DFT results

Crystal	Space group	Case	Method	Remark	Result
L12 AgPt₃	Pm3̄m, No. 221	+1% biaxial strain in the (110) plane	LDA	-	average DOS within approximately ±0.2 eV of the Fermi level 0.866 states/eV per atom; strain energy E_s 3.424 meV/atom; avg. in-plane stress (+ = tension) 3.748 GPa
Co₃Ge₂	P6̄m2, No. 187	-	LDA	-	average DOS within approximately ±0.2 eV of the Fermi level 1.058 states/eV per atom; spin polarization near the Fermi level -28.04 %; maximum local spin moment 0.452 Bohr magnetons
S₄SnW	P2/m, No. 10	-	r²SCAN	-	average DOS within approximately ±0.2 eV of the Fermi level 0.278 states/eV per atom
IrSn4	Ccce	-	GGA-PBE	doubtful	average DOS within approximately ±0.2 eV of the Fermi level 0.407 states/eV per atom
FeMnNi₅Pd	Amm2, No. 38	-1.5% biaxial strain in the (001) plane	GGA-PBE	-	average DOS within approximately ±0.2 eV of the Fermi level 0.707 states/eV per atom; spin polarization near the Fermi level -44.91 %; maximum local spin moment 3.428 Bohr magnetons; strain energy E_s 4.312 meV/atom; avg. in-plane stress (+ = tension) -3.943 GPa
copper(I) aluminate (CuAlO₂)	P4mm, No. 99	on the lattice of CuGaO2	LDA+U	-	average DOS within approximately ±0.2 eV of the Fermi level 0.284 states/eV per atom; mean Fermi speed 5.268 10⁵ m/s
HfN₄Nb₂Ta	P2/m, No. 10	at 10 GPa	SCAN	-	average DOS within approximately ±0.2 eV of the Fermi level 0.359 states/eV per atom
MoN	F-43m	-	GGA-PBEsol	-	average DOS within approximately ±0.2 eV of the Fermi level 1.030 states/eV per atom; mean Fermi speed 3.880 10⁵ m/s; total energy with respect to the WC structure type 323.3 meV/atom
L10 PtNi	P4/mmm	at 4 GPa	WC	-	average DOS within approximately ±0.2 eV of the Fermi level 1.915 states/eV per atom
CN₂Ta₂V	Pm, No. 6	-	LDA	-	average DOS within approximately ±0.2 eV of the Fermi level 0.284 states/eV per atom
rutile-type iridium dioxide	-	-1% uniaxial strain along [110]	rev-vdW-DF2	-	average DOS within approximately ±0.2 eV of the Fermi level 0.484 states/eV per atom
Cl₆PRbSn₂	P4/mmm, No. 123	-2.4% biaxial strain in the (100) plane	GGA-PBEsol	-	average DOS within approximately ±0.2 eV of the Fermi level 1.377 states/eV per atom; strain energy E_s 8.375 meV/atom; avg. in-plane stress (+ = tension) -1.957 GPa